Task: estimate the DFT-r2SCAN result for Sr2ScGaO5 [Ima2].
Answer: density 4.82 g/cc, energy relative to competing phases -29 meV/atom and cohesive energy 5.82 eV per atom

Task: estimate the DFT-r2SCAN result for orthorhombic Ir2CaB2 [Fddd].
Answer: computed band gap 0.00 eV

Q: What does DFT-HSE06 give for ZnInAlSe4 [I-4]?
A: The computed band gap is 2.46 eV.

Q: What does PBEsol give for Al2O3: α-Al2O3 with 1 N added and 3 O removed, in charge state +1, structure eba564?
A: The energy change from the start is -0.10 eV.

Q: What does DFT-r2SCAN give for orthorhombic Al3Zr4Ge [Pmm2]?
A: The ΔH_f is -0.62 eV per atom.

Q: What does r2SCAN+rVV10 give for monoclinic Cd2As3Cl [C2/c]?
A: The density is 5.35 g/cc, the energy relative to competing phases is 10 meV/atom and the cohesive energy is 2.64 eV per atom.

Q: What does DFT-r2SCAN give for tetragonal Al6Ca2O11 [P4_2/mnm]?
A: The net spin moment is 0.00 μB per atom.

Q: What does DFT-PBEsol give for In2AsP at −1% strain?
A: The formation energy relative to the binaries is 5.9 meV/atom.